Simulation summary

We ran GGA-PBEsol on ZrSnS4 (space group #74) and found that its direction-averaged hole mass mh (harmonic mean) is 0.633 mₑ.